Crystal & Symmetry & Case & Theory & Remark & Result \\
\hline
a-Nb₂O₅ & - & reaction Nb-O + NH3 → Nb-NH2 + H-O of one molecule with one Nb-O bond, at one 3.39 Å bond picked for a low transition state, with the attacked Nb bonded to 5 O, and the leaving O to 2 Nb at angles of 113° and 134° to the bond & r²SCAN+rVV10 & this method missed its lab check on reaction energies; a learned potential made the glass; other bonds change too; the search is unsure in glasses with a metal; the attacked bond doesn't fully break; counted from a lower form of the glass & reaction energy (from the free gas and the empty glass, negative if favourable) -0.55 eV \\
C substituting for Si at the coincidence interface of tetragonal MoSi2(110) with Ti(0001) & - & one solute atom per 0.71 nm², matched at 4:9 surface cells, rotated by 0.1°, Ti strained by 2.8% and 2.5% & DFT (r2SCAN) & not checked against measurements; an idealized interface, with no sites tried inside the Ti; a lower structure may exist; a lower, rearranged form isn't counted; the solute relaxes over 1 Å off that site & segregation energy from a substitutional site in bulk MoSi2 (negative if bound) (most stable site) -2.34 eV \\
cubic Y2O3 & Ia-3 & Cu on Y's site, on the Y site with 6 O neighbours at a mean 2.28 Å, net spin 2 μB at charge 0 and 1 μB at charge -1, in a metastable form at charge -1 & DD-r²SCAN & - & transition level above valence band (0/-1) 2.17 eV; transition level below conduction band (0/-1) 4.65 eV \\
pristine W(110) & - & ordered monolayer of the alcohol C10H5F17O (R-OH → RO* + ½ H2, R = 1H,1H,2H,2H-perfluorodecyl), 3.54 molecules per nm², 1 per cell & rev-vdW-DF2 & this kind of calculation missed its lab check & monolayer thickness (from the uncoated surface's top atom to the molecules', not counting H) 13.9 Å \\
a Si dangling bond (backed by three O) near the interface of SiO2 on Si0.75Ge0.25(110) strained to Si & - & 4.3 Å into the amorphous SiO2 from interface 2, total charge 0, reaction: Si-H + HCl → Si-Cl + H2 & DFT (r2SCAN) & one path at one site in one model; the reactants have a lower arrangement; not checked against measurements & energy of the initial state relative to the neutral passivated site alone and HCl in the gas 0.99 eV \\
isolated Fe adatom on fully H-terminated diamond(111), one H per top C atom & - & - & rev-vdW-DF2 & the same calculation in r2SCAN+rVV10 missed its lab check on barriers & hopping diffusion barrier in the easiest direction 0.001 eV \\
reaction Ru(tmm)(CO)3* → Ru(tmm)(CO)2* + CO* on Al-terminated RuAl(100) precovered with 14.9 Al per nm² & - & 1.61 nm² cell, tmm: trimethylenemethane & RPBE//rev-vdW-DF2 & the saddle has no imaginary mode on a rigid slab; the surface itself rearranges; the layer is metastable; it binds differently on the clean surface; the top lies below the separated reactants or products & energy of the transition state less that on the clean surface, both relative to the gas -0.10 eV \\
gaseous WF4Cl2 & - & name: dichlorotetrafluorotungsten & binary-encounter-Bethe (BEB) theory on G0W0 levels//ωB97X-D3(BJ) & not checked against measurements & electron-impact ionization rate coefficient (Maxwellian electrons, kT = 2 eV) 1.1e-16 m³/s; electron-impact ionization rate coefficient (Maxwellian electrons, kT = 3 eV) 1.3e-15 m³/s; electron-impact ionization rate coefficient (Maxwellian electrons, kT = 5 eV) 1.2e-14 m³/s; electron-impact ionization rate coefficient (Maxwellian electrons, kT = 10 eV) 7.9e-14 m³/s \\
Cd-substituted GaP (F-43m, Ga-site dopant fraction 6.25%, dopant concentration 1.5×10²¹ cm⁻³) & - & periodic array of neutral dopants, at the undoped r2SCAN lattice, no spin-orbit coupling & LAK on r²SCAN geometries & not checked against measurements & band velocity relative to the undoped band's (corrected for the array's band folding, at the Fermi surface) 0.94; spectral weight kept by the unfolded band (at the Fermi surface) 71 %; share of the band on Cd (at the Fermi surface) 7.0 %; share of the band on the replaced atom before doping (at the Fermi surface) 1.7 % \\
hydroxylated (0001) surface of hexagonal La₂O₃ with 10.0 OH groups per nm² & - & C atom (in C3H7AlO; bonded to 3 H and C; one of 2 alike) of the adsorbed product of the step O-H* + O-AlMe(OiPr)* → (O)2Al(OiPr)* + CH4 (earlier: AlMe2(OiPr) monomer binds at O-H and loses Me as CH4), coverage 0.83 per nm² & r²SCAN ΔSCF on r²SCAN+rVV10 geometries & not checked against measurements; one of several forms of this termination; the surface is metastable, as it has a lower form; the product may have lower forms & initial-state part of the C 1s shift (relative to C bonded to 3 H and C in gaseous AlMe2(OiPr)) -0.26 eV \\
amorphous Ga-Zn oxide (Ga:Zn = 1:1) & - & O atom (of a hydroxyl; neighbours Ga at 1.87 Å (which has 4 O), Ga at 2.06 Å (5 O); H at 0.972 Å; 0.97 Å from the defect) at interstitial H (charge +1; as a hydroxyl; nearest metals Ga at 2.4 Å, Ga at 2.4 Å, Ga at 2.9 Å, Ga at 3.1 Å and Ga at 3.7 Å), 1 eV broadening, energy scale calibrated to ZnO's measured peak & r²SCAN with half a core hole & not checked against measurements; a learned potential made the glass & peak cross-section of the O K-edge absorption (1st of 2 peaks) 1.48 Mb; peak cross-section of the O K-edge absorption (2nd of 2 peaks) 0.45 Mb \\
elementary step Si₃H₈* → SiH₃SiH₂* + SiH₃* on the Si-terminated tetragonal MoSi₂(112) slab bearing 6.5 Br per nm² & - & 1.24 nm² cell & r²SCAN+rVV10//rev-vdW-DF2 & the same calculation in rev-vdW-DF2 missed its lab check on clean surfaces' barriers; the surface itself rearranges; the layer has a lower arrangement that the search missed; the barrier may be too high, as the path starts above the reactants' lowest state; the layer rearranges into a higher form than its reference, and a lower one may exist & activation barrier from the adsorbed reactant 1.82 eV \\
amorphous indium zinc oxide with an atomic In:Zn ratio of 2:1 & - & O atom (bonded to 2 In and 1 Zn; to 3 In and 1 Zn without the defect; 2.39 Å from the defect) at an O vacancy holding one H (charge +1; as H on metal; the missing O was bonded to 3 In and 1 Zn; nearest metals In at 2.3 Å, In at 2.4 Å, In at 2.4 Å, Zn at 2.7 Å and In at 2.9 Å) & DFT (r2SCAN) & not checked against measurements; a learned potential made the glass; the structure isn't a minimum in HSE06; includes a lasting rearrangement of the glass; without the cell's charged background, about 0.2 eV higher per unit of positive charge; with the core hole its sign may differ & initial-state O 1s binding-energy shift (relative to its element's mean in the defect-free film) -0.33 eV; initial-state O 1s binding-energy shift (relative to the same atom without the defect) -0.51 eV \\
hydroxylated m-HfO₂(1̄11) with 2.3 terminal and 2.3 bridging OH groups per nm² & - & band of the umbrella of CH3 bonded to In (2 modes per cell) at the reacting site after the step O-H* + InMe3 → O-InMe2* + CH4, 1.3 nm² cell & DFT-PBEsol & not checked against measurements; another conformer than in r2SCAN+rVV10; noisy force constants; the product may have lower forms; rough, from few k-points & infrared intensity (per cell, summed over both in-plane directions) 0.1 km/mol \\
monoclinic zirconium dioxide & - & Fᵢ–Hf_Zr complex, charge -1, atom: Hf with 7 O at 2.05 to 2.26 Å, part of the defect & PBEsol ΔSCF on r²SCAN geometries & such values missed their lab check, which had only other elements; the frozen core may make Hf's shifts 10 to 20% too large & core-level Hf 4f binding-energy shift (relative to Hf on Zr's site at charge 0) -0.18 eV \\
Ti3SiC2 & P63/mmc & Au migration by the vacancy mechanism, on Si's site, paired with a vacancy of Si & DFT (r2SCAN) & - & Bader charge of Au (at the transition state) -1.38 e; magnetic moment of Au (at the transition state) 0 μB; relaxation volume (at the transition state) 7.5 Å³; shortest Au-Ti distance (at the transition state) 2.72 Å; shortest Au-Si distance (at the transition state) 2.98 Å \\